First-principles data

r²SCAN+D3(BJ) run on rhombohedral beta-CuCNS, cadmium at the copper position (CdCu), with 25% cadmium (remark: doubtful: the moment doesn't fit the electron count, so bands are partly filled on this k-mesh) finished: net spin moment of the cell = 0.532 μB, largest spin moment on one atom = 0.074 μB
r²SCAN+rVV10 run on RbNa4I5 (space group C2/m), neutral I vacancy (next to 4 Na and 2 Rb), 30-atom cell finished: net spin moment of the cell = 1 μB, largest spin moment on one atom = 0.037 μB
TASK run on monoclinic KFeAgF6 (space group C2), neutral vacant fluorine site (VF) (site 3 of 3), cell size N_atoms = 27 (remark: doubtful: the cells may be in different spin or electronic states, so their differences needn't come from the stated change) finished: net spin moment of the cell = 15 μB
WC run on tetragonal AgAlGeO4 (space group I-4), zinc at the aluminum position (ZnAl), 1/5 substitution finished: net spin moment of the cell = 1 μB, largest spin moment on one atom = 0.112 μB